When a free-standing 2D crystal of TiSe₂ is calculated with rev-vdW-DF2 (remark: doubtful: it includes the strain energy of another functional's geometry), the formation enthalpy is -1.0 eV atom⁻¹.
We ran DFT (PBE) on Ti₂N₂O (#36) (remark: doubtful: it includes the strain energy of another functional's geometry) and found that its formation enthalpy is -1.8 eV atom⁻¹.
When KLaSn₂O₆ (#123) is calculated with DFT-LDA, the formation enthalpy is -2.5 eV atom⁻¹.
When InBSF₄ (#216) is calculated with PET-MAD-S 1.6 (machine-learned potential), the formation enthalpy is -2.1 eV atom⁻¹.
When CuNiSb₂ (#164) is calculated with DFT (PBE), the formation enthalpy is -0.1 eV atom⁻¹.
When TaNbS₄ (#187) is calculated with rev-vdW-DF2, the formation enthalpy is -1.3 eV atom⁻¹.
We ran DFT (PBE) on GeSi₂C₃ (#156) (remark: doubtful: it includes the strain energy of another functional's geometry) and found that its formation enthalpy is 0.0 eV atom⁻¹.
We ran rev-vdW-DF2 on ScB₇P₈ (#25) and found that its formation enthalpy is 0.1 eV atom⁻¹.